Calculated properties

crystal; space group; case; functional; remark; formation energy from the elements [eV/atom]
NbPtCu4; F-43m; -; DFT-r2SCAN; -; -0.19
MgCd4Hg3S8; P3m1; -; DFT-r2SCAN; -; -0.70
SrMnSnSb; Cmcm; -; DFT-r2SCAN; -; -0.49
Zn3GaAlS6; R3m; -; r2SCAN+D3(BJ)-ATM; -; -0.98
AuSn2In; I-4m2; -; DFT-HSE06; -; 0.08
Ti2AlAg; P4/mmm; -; DFT (LDA); -; -0.23
Pd3Sn2S2; R-3m; -; SG4; -; -0.48
V2IrCu; P4/mmm; -; MACE-MPA-0 (machine-learned potential); -; -0.16
Cu2InGaSe4; I-42m; -; DFT (LDA); doubtful: it includes the strain energy of another functional's geometry; -0.38
TaMoCo4; F-43m; -; DFT-r2SCAN; doubtful: a missing or small moment may come from starting with too little spin, or none; 0.08
Mo6AlGe; Pm-3; -; DFT-PBEsol; -; -0.24
Be2SnPbSb4; I-4; -; DFT-r2SCAN; -; 0.01
Sn3GeSi; R3m; -; DFT-HSE06; -; 0.09
La3AlO; Pm-3m; -; DFT-HSE06; doubtful: it includes the strain energy of another functional's geometry; -1.41
Ti2AlN; R-3m; -; MS-B86bl; -; -1.08
ZrMoNi2Ge4; P4mm; -; r2SCAN+rVV10; -; -0.37
KCd2InTe2Se2; Fmm2; -; MACE-MPA-0 (machine-learned potential); -; -0.63
MgHg2Zn2Te5; I-4m2; -; SCAN; doubtful: it includes the strain energy of another functional's geometry; -0.44
LaNiGa; C2/m; -; DFT (LDA); doubtful: it includes the strain energy of another functional's geometry; -0.52
BaIrRhP2; I-4m2; -; LAK; -; -1.01
ScTi; P-3m1; 2/2 superlattice; DFT-PBEsol; -; 0.08
CsSbF6 (cesium hexafluoroantimonate); Fm-3m; -; DFT-r2SCAN; -; -2.79
Mg2YSbO6; R-3; -; DFT-HSE06; doubtful: it includes the strain energy of another functional's geometry; -2.64
HfIr2In; Fm-3m; -; DFT (LDA); -; -0.62
In4Sn4BiSb3; P-43m; -; PET-OMAD-S (machine-learned potential); -; 0.15
AgBiSF2; Cmcm; -; DFT (LDA); -; -1.44
Cs2Rb2NaAg3S4; Fmm2; -; DFT-PBEsol; -; -0.74
HgBi2F8; C2/m; -; r2SCAN+SOC; -; -2.18
TaSi; I4_1/amd; -; MS2; doubtful: it includes the strain energy of another functional's geometry; -0.08
Ru2IrNi2Al5; P4mm; -; SCAN; doubtful: it includes the strain energy of another functional's geometry; -0.90
TiPd2Sb; P4/mmm; -; DFT-PBEsol; -; -0.55
LiZrPdGa; F-43m; -; TPSS; -; -0.62